Computed values

Within r²SCAN, an O atom (neighbours Zn at 1.87 Å (which has 4 O), Zn at 1.92 Å (4 O), Zn at 1.96 Å (4 O); 3.88 Å from the defect) at an O vacancy holding one H (charge -1; as H on metal; the missing O was bonded to 1 In and 3 Zn; nearest metals In at 1.5 Å, Zn at 1.8 Å, Zn at 1.9 Å, Zn at 2.2 Å and In at 3.3 Å) in a-In-Zn-O (cation ratio In:Zn = 1:3) (remark: not checked against measurements; a learned potential made the glass; it may ionize in a larger cell; metals trap two of the electrons, and in HSE06 such forms are almost never as stable as charge +1; without the cell's charged background, about 0.2 eV higher per unit of positive charge; with the core hole its sign may differ) is found to have an initial-state O 1s core-level binding energy shift relative to the O average in the defect-free film of -0.78 eV and a defect-induced initial-state shift in the O 1s binding energy of the same atom of -0.76 eV.
a single interstitial Bi atom in a-La2O3 (q = +3, midgap Fermi level, mean over the most stable site in each supercell) was studied in DD-PBE0 on r2SCAN geometries (remark: not checked against measurements; a learned potential made the glass; the glass settled further in some cells; this method may prefer other sites), where its solution energy with a gas-phase Bi atom as reference equals -2.13 eV.
Within optB88-vdW//rev-vdW-DF2, the CH3I adsorbate on the Si termination of HfSi(210) (axis convention b < c < a) (remark: the same calculation in rev-vdW-DF2 missed its lab check) is found to have an adsorption energy (negative values indicate binding) of -1.03 eV and an energy of formation from CH4(g), HI(g) and H2(g) of -0.39 eV.
Within r²SCAN, an O atom (bonded to 2 In and 1 Ga; 3.41 Å from the defect) at an O vacancy with one H 4.0 Å away (charge -1; as H on metal; the missing O was bonded to 1 In, 1 Ga and 1 Zn; the metals nearest to the vacant site are Ga at 1.4 Å, In at 1.7 Å, Zn at 2.2 Å, Zn at 3.3 Å and In at 3.5 Å) in InGaZnO4 with an amorphous structure (remark: such values missed their lab check; a learned potential made the glass; metals trap two of the electrons, and in HSE06 such forms are almost never as stable as charge +1) is found to have a ¹⁷O quadrupole coupling constant (C_Q) of 3.87 MHz and an electric field gradient asymmetry parameter of 0.60.
Within r2SCAN+rVV10, barium-doped HfO2 in the polar Pca2_1 phase, Ba on 6.25% of cation sites with compensating V_O on 3.12% of O sites ((001) film, -2% biaxial strain, one Hf30Ba2O62 SQS) is found to have a cell volume per cation of 32.85 Å^3, an average polar distortion amplitude per anion, measured from the fluorite positions of 0.313 angstrom and a σ∥ (mean in-plane stress, tensile positive) of -8.9 GPa.
A Zn atom (bonded to 4 O at 1.94 to 2.02 Å) (the lower in coupling of 2 such) in a-Ga-Zn-O (cation ratio Ga:Zn = 1:5) (defect-free, melt-quenched sample 6) was studied in LAK on r2SCAN geometries (remark: such values missed their lab check; a learned potential made the glass), where its electric quadrupole interaction constant C_Q(⁶⁷Zn) equals 10.7 MHz.
Hafnium incorporated on the niobium sublattice (HfNb) in NbC (Fm-3m) (Δμi ≤ 0 and vacancy E_f ≥ 0 as the only bounds on the rich limits, no limits from other compounds) was studied in r²SCAN (remark: not checked against measurements), where its solution energy of Hf under Nb-rich conditions, relative to bulk Hf equals -2.28 eV and its solution energy of Hf under C-rich conditions, relative to bulk Hf equals -2.35 eV.
Within ωB97M-V//ωB97X-D3(BJ), the protonolysis reaction Sn(CH3)4(g) + CH3OH(g) → Sn(CH3O)(CH3)3(g) + CH4(g) is found to have an enthalpy of reaction at 298 K of -53.9 kJ/mol, a molar Gibbs energy change on reaction at 100 °C and a pressure of 1 bar of -51.9 kJ/mol, a molar Gibbs energy change on reaction at 200 °C and a pressure of 1 bar of -50.7 kJ/mol, a molar Gibbs energy change on reaction at 300 °C and a pressure of 1 bar of -49.3 kJ/mol and a molar Gibbs energy change on reaction at 400 °C and a pressure of 1 bar of -47.7 kJ/mol.
Within binary-encounter-Bethe (BEB) theory on G0W0 levels//ωB97X-D3(BJ), gaseous BMe3(NMe3) (name: trimethyl(trimethylamine)boron) (remark: not checked against measurements) is found to have an E(σ_max) for electron-impact ionization of 72 eV.
Within HISS, interstitial H near the β-Ga2O3(010)/a-SiO2 interface (1.6 Å into the amorphous SiO2 from interface 2, bonded to 1 O at charge +1, bonded to 1 Ga at charge -1, Fermi level at the VBM of β-Ga2O3, against H2 molecules) (remark: one site in one model; not checked against measurements) is found to have a ΔEf, charge state +1 of -4.55 eV.
Within r²SCAN, the vacancy-aluminum pair (VS–AlZn) in sphalerite (ZnS) (ground-state configuration in each charge state) (remark: not checked against measurements) is found to have a defect relaxation volume in charge state -1 at EF = E_VBM of -18.6 Å^3, a relaxation volume (charge state -1, electron reservoir at the CBM) of -27.9 Å^3, a minimum dE_f/dε over defect orientations for biaxial tensile strain in the (001) plane, q = -1, EF at the VBM of 21 meV/%, a largest (most positive) strain derivative of the formation energy among defect orientations, (001) biaxial tension, charge state -1, Fermi level at the valence band maximum of 178 meV/%, a rate of change of the formation energy with uniaxial-stress tensile strain along [110], q = -1, Fermi energy at the valence band edge, lowest value over orientations of -11 meV/% and a max. dE_f/dε over orientations (uniaxial stress ∥ [110], tensile ε > 0, q = -1, EF = E_VBM) of 96 meV/%.
Within r²SCAN, an In atom (with a share of the trapped electrons; neighbours O at 2.14, 2.21, 2.22 and 2.32 Å; nearest metal In at 2.85 Å; 2.85 Å from the defect) at interstitial H (charge -1; as a hydroxyl; nearest metals Zn at 2.5 Å, In at 2.6 Å, In at 2.9 Å, In at 2.9 Å and In at 3.0 Å) in a-In-Zn-O (cation ratio In:Zn = 5:1) (remark: a learned potential made the glass; it may ionize in a larger cell; metals trap two of the electrons, and in HSE06 such forms are almost never as stable as charge +1) is found to have a sphere-projected s population difference for the same atom (defective minus defect-free) of 0.13.
The yttrium-magnesium pair (YAl–MgAl) in 2H-AlN (charge 0, spin 1/2, about Cs symmetry, nucleus: N with 3 Al at 1.84 to 1.86 Å and 1 Mg at 1.98 Å, 3.09 Å from the atom with the most spin, mean of 2 alike) was studied in r2SCAN on HSE06 geometries (remark: in a test radical the isotropic part was over 25% off the all-electron value), where its isotropic part of the nitrogen-14 hyperfine tensor equals 2.23 MHz and its nitrogen-14 anisotropic hyperfine parameter (A∥ − a)/2 equals 2.28 MHz.
The band of the C-O stretch of CO bonded to Ni (one mode per cell) at the reacting site after the step Ni(CO)4 → Ni(CO)3* + CO* on clean Ru(0001) surface (slab model with a cell area of 1.0 nm²) was studied in rev-vdW-DF2 (remark: not checked against measurements; the product may have lower forms), where its infrared intensity per cell for polarization perpendicular to the surface equals 350 km/mol.
MeOH adsorbed on Ge(111), with one Cl on each top Ge atom (coverage 0.80 per nm², intact) was studied in r2SCAN+rVV10, where its minimum nonbonded H(ads)···Cl(surf) distance equals 2.72 angstrom, its largest Δr(C–H) upon adsorption equals 0.002 angstrom, its largest Δr(O–H) upon adsorption equals 0.002 angstrom and its largest Δr(C–O) upon adsorption equals -0.001 angstrom.
The zinc-sulfur pair (ZnGa–SO) in beta-Ga2O3 (C2/m) (charge +1, O position with CN 3 and d(O–Ga) = 1.84–1.94 Å, plus Ga position with CN 6 and d(Ga–O) = 1.94–2.07 Å) was studied in r²SCAN (remark: such values missed their lab check), where its O 1s BE shift vs. defect-free bulk in the initial-state approximation (single atom 3.1 Å from the defect centre, higher-valued of 2 environments at this distance) equals 0.29 eV, its initial-state shift in O 1s core-electron binding energy (ΔCEBE) from its perfect-crystal value, for a single atom 3.3 Å from the defect center equals -0.04 eV, its initial-state shift in O 1s core-electron binding energy (ΔCEBE) from its perfect-crystal value, for a single atom 3.9 Å from the defect center equals 0.52 eV, its initial-state shift in O 1s core-electron binding energy (ΔCEBE) from its perfect-crystal value, for a single atom 5.3 Å from the defect center equals 0.55 eV, its initial-state shift in O 1s core-electron binding energy (ΔCEBE) from its perfect-crystal value, for a single atom 5.5 Å from the defect center equals 0.76 eV and its initial-state shift in O 1s core-electron binding energy (ΔCEBE) from its perfect-crystal value, for a single atom 6.3 Å from the defect center equals 0.56 eV.
monoclinic P21/c Hf0.75Zr0.25O2 with 6.25% cation-site Al doping and 1.56% of O sites vacant for charge compensation (0 GPa, Hf23Zr7Al2O63 quasirandom supercell, single configuration) was studied in GGA-PBEsol, where its mean strain-clamped static permittivity, electronic plus ionic equals 18.3, its smallest principal component of the clamped static dielectric tensor equals 15.4, its middle principal static relative permittivity at fixed strain equals 18.8 and its maximum principal static dielectric constant, strain-clamped equals 20.7.
H2O2 adsorbed on bare β-Si3N4(0001) (coverage 0.67 per nm², reacted: split into 2 × OH (on Si), 1 O-O bond opened) was studied in ωB97M-V//r2SCAN+rVV10 (remark: not checked against measurements; the surface is metastable, as it has a lower form; other products may be lower), where its reactive adsorption energy from the gas (negative if exothermic) equals -6.11 eV.
the first transition state in the aqueous cleavage of the Si-O bond of Si(CH3)(OH)2-OH (a cluster model of a low-k organosilicate) by water (helped by H3PO4) (3 further explicit waters, etchant at 1 mol/L, associative path; at this point: Si-O forms and 2 H transfers) was studied in ωB97M-V/SMD//B3LYP-D4, where its Wiberg index of the scissile Si–O bond to the leaving group equals 0.51, its q_IAO(central Si) equals 1.80 e, its q_IAO(leaving O) equals -0.75 e and its Wiberg bond index of the forming Si–O bond equals 0.23.
the aqueous cleavage of the Si-O bond of Si(OSi(OH)3)F2-OSi(OH)3 (a cluster model of SiO2) by water (helped by H3PO4) (1 M etchant, 3 more waters treated explicitly, associative channel) was studied in r2SCAN-D4/SMD//B3LYP-D4 (remark: this method missed its lab check), where its G(TS4) − G(separated reactants) for Si-O cleavage at 25 °C equals 33.1 kJ/mol and its free energy of the product complex with respect to the isolated reactants at 25 °C equals 9.0 kJ/mol.
Randomly distributed substitutional Ag on Mo sites in Mo (Im-3m) (c = 3.0/100 per lattice site, no phonons, direction-averaged) was studied in LDA + Kubo-Greenwood on PBEsol geometries, where its electrical resistivity in the T → 0 limit equals 21.5 μΩ·cm and its concentration-normalised residual resistivity of the defects equals 7.2 μΩ cm per % of sites.
a vacuum-separated Hf0.5Zr0.5O2 (011) slab containing 8 cation planes and constructed from the non-centrosymmetric orthorhombic structure (space group Pca2_1) (both faces modified, each with 3 × (2 F replacing one O) per 37 Å² cell, Hf and Zr occupying alternate planes, polar along c) was studied in PBEsol on r2SCAN+rVV10 geometries (remark: not checked against measurements), where its vacuum-level shift on going from the negatively to the positively polarised face equals -0.32 eV.
Within r2SCAN+rVV10, La+V co-substituted ZrO2 with the tetragonal P42/nmc structure (cation-site fractions: 9.38% La, 9.38% V) (0 GPa, Zr26La3V3O64 quasirandom supercell, single configuration) (remark: not checked against measurements; the tetragonal cell is distorted, and is tetragonal only on average) is found to have a pseudocubic short-axis length of 5.135 angstrom, an intermediate pseudocubic lattice constant of 5.163 angstrom and a longest pseudocubic axis of 5.230 angstrom.
Within r2SCAN ΔSCF on r2SCAN+rVV10 geometries, a V atom (in Cl3V; bonded to 3 Cl, and to 2 O of the surface) of the adsorbed product of the step O-H* + VCl4 → O-VCl3* + HCl on SiO2(101) (α-cristobalite, single SiOH: 4.9 nm⁻²) (areal coverage of 0.61 per square nanometer) (remark: not checked against measurements; the product may have lower forms; less sure, as electrons probably drifted into a level that the hole pulls down; about the mean of a spin-split line; less sure for a transition metal in a compound) is found to have a ΔEb(V 2p3/2) relative to the V site with bonds to O and 3 Cl in an isolated VOCl3 molecule of -1.81 eV and a ΔEFS(V 2p3/2) relative to V bonded to O and 3 Cl in gaseous VOCl3 of -1.01 eV.
Within r2SCAN+rVV10, the etch step F2(g) → F (on 1 Ge) + F (on 1 O) (F2 breaking its F-F bond) on bare (110)-oriented rutile GeO2 surface (lateral cell size: 1.07 nm²) (remark: sensitive to the slab's thickness) is found to have a slab HOMO energy vs. vacuum before the reaction step of -8.28 eV, a pre-reaction lowest unoccupied energy level of the slab with respect to vacuum of -6.02 eV and a change Δp in the outward component of the cell's electric dipole moment from the starting surface to the final state with products adsorbed of -0.12 e Å.
the gas-phase protolysis TaH3Cp2 + CH3CH2OH → TaH2(CH3CH2O)Cp2 + H2 was studied in transition-state theory with Eckart tunneling on ωB97M-V//ωB97X-D3(BJ) (remark: this method missed its lab check on rates), where its base-10 logarithm of the limiting high-pressure rate constant k∞ in cm³ molecule⁻¹ s⁻¹ at 100 °C equals -32.6, its base-10 logarithm of the limiting high-pressure rate constant k∞ in cm³ molecule⁻¹ s⁻¹ at 200 °C equals -28.8, its base-10 logarithm of the limiting high-pressure rate constant k∞ in cm³ molecule⁻¹ s⁻¹ at 300 °C equals -26.3 and its base-10 logarithm of the limiting high-pressure rate constant k∞ in cm³ molecule⁻¹ s⁻¹ at 400 °C equals -24.6.
The reaction Al-O + HF → Al-F + H-O of one molecule with one Al-O bond in amorphous LaAlO3 (at one 1.76 Å bond picked for a low transition state, with the attacked Al bonded to 4 O, and the leaving O to 1 Al and 3 La at angles of 84°, 123° and 131° to the bond) was studied in r2SCAN+rVV10 (remark: this method missed its lab check on reaction energies; a learned potential made the glass; other bonds change too; the search is unsure in glasses with a metal; the molecule falls apart with no barrier; the attacked bond doesn't fully break), where its G(products) − G(reactants) at 25 °C with each gas at 1 bar equals -1.49 eV, its G(products) − G(reactants) at 400 °C with each gas at 1 bar equals -0.90 eV and its G(products) − G(reactants) at 900 °C with each gas at 1 bar equals -0.14 eV.
Ir on Ti's site in rutile TiO2 (P42/mnm) (charge +1, spin 1, about D2h symmetry, nucleus: Ir with 6 O at 1.91 to 1.97 Å, part of the defect and with the most spin) was studied in r2SCAN on HSE06 geometries (remark: transition-metal guests' couplings missed their lab check; the orbital term is left out, and may be large; the isotropic part lacks core polarization; in a test radical the isotropic part was over 25% off the all-electron value), where its anisotropic ¹⁹³Ir hyperfine constant b (A∥ = a + 2b) equals 8.75 MHz.
the transfer of one hydrogen atom from AlH(CH3)2* to the surface, leaving Al(CH3)2*, on Al/Rh-terminated RhAl(110) at an initial coverage of 15.8 Al* per nm² (periodic surface cell of 1.01 square nanometres) was studied in r2SCAN+rVV10//rev-vdW-DF2 (remark: the same calculation in rev-vdW-DF2 missed its lab check on clean surfaces' barriers; the surface itself rearranges; the clean surface was searched harder than the layer; the clean surface's value is doubtful), where its change in transition-state energy from the clean surface, with both energies relative to the gas equals 1.49 eV.
Within r²SCAN, the magnesium-lithium pair (MgGa–LiGa) in alpha-GaN (net magnetization 1 μB (q = -2), 0 μB (q = -3)) (remark: the pair isn't bound at some charges; such barriers missed their lab check, and real ones can be far lower) is found to have a classical e⁻ capture barrier (CCD curve crossing, q_initial = -2) of 0.02 eV, a Marcus barrier for electron capture in charge state -2 of 0.06 eV and a Marcus-theory energy barrier to hole capture, initial charge -3 of 0.36 eV.
gaseous Ru(CO)3(NCMe)⁻ (doublet, rearranged, anion of: (acetonitrile)tricarbonylruthenium) was studied in ωB97X-D3(BJ), where its d_min(Ru–C) equals 1.849 angstrom and its Ru–N distance equals 2.260 angstrom.
Within harmonic transition-state theory on rev-vdW-DF2, H elimination from adsorbed CH3CH2CH2CH2 to adsorbed CH3CH2CH2CH on Si-terminated ZrSi2(021) (lattice axes c < a < b) (remark: this method missed its lab check on barriers) is found to have a log10 k_fwd (s⁻¹) at 200 °C of 3.4, a log10 k_fwd (s⁻¹) at 300 °C of 5.1, a log10 k_fwd (s⁻¹) at 400 °C of 6.4 and a log10 of the reverse rate constant in s⁻¹ at 300 °C, per site at unit coverages of 6.8.